Calculated properties

RuCoPbO6 (P312) by MACE-MPA-0 (machine-learned potential) → atomic volume 12.8 Å3/atom
Co₅Mn₂Pt (P4mm) by PET-OMat-S (machine-learned potential) → arithmetic mean of the Voigt and Reuss shear moduli 66.91 GPa, isotropic Young's modulus in the Voigt–Reuss–Hill (VRH) scheme 176.6 GPa, elastic modulus C11 225.2 GPa, elastic modulus C12 106.9 GPa, elastic modulus C13 151.7 GPa, elastic modulus C33 199.0 GPa
V2NbIr3 (P4/mmm) by DFT-PBEsol → atomic volume 14.1 Å3/atom
Mo₂S₄Se₂V (P3m1) by optB88-vdW → total magnetic moment per atom 0.10 Bohr magnetons per atom
F₉FeMn₂ (C2/c) by PBE+U → atomic volume 15.8 Å3/atom
MnNi₂Sb (P4/mmm) by DFT-r2SCAN → ρ 8.868 g/cc, mean nearest-neighbour (NN) spacing 2.658 Å, lattice parameter a 3.910 Å, c lattice constant 3.602 Å, average nearest-neighbor distance at the 12-coordinate Sb site 2.694 Å
Al₃Ga₂NiSc₃ (P-62m) by TM (remark: doubtful: it includes the strain energy of another functional's geometry) → formation energy -0.70 eV atom⁻¹
AlPSiS (P3m1) by rev-vdW-DF2 → bulk modulus B0 37 GPa
CTe2 (Cmce) by HSE06+D3 → atomic volume 37.4 Å3/atom
MoCr3Al2C2 (P3m1) by DFT-PBEsol (remark: without LO-TO splitting) → highest optical phonon frequency at Γ 698 cm^-1
Fe₅Ni₂PdPt₂ (P4/mmm) by MACE-MPA-0 (machine-learned potential) → formation energy -0.10 eV atom⁻¹
SbSc₄SnTe₂ (P2/m) by DFT-r2SCAN → ρ 5.467 g/cc, mean nearest-neighbour (NN) spacing 2.914 Å, lattice parameter a 7.215 Å, unit-cell edge length b 4.162 Å, c lattice constant 7.244 Å, angle between the a and c axes of the conventional cell 109.4 deg